Calculated properties

According to r2SCAN+rVV10, a single W adatom on Al(111) with Pt in a quarter of its top layer (remark: this method missed its lab check on metal adatoms; the added element's arrangement is assumed; one such structure, met by chance) has an E_ads relative to the isolated atom, incorporated or surface-restructured configuration of -7.856 eV.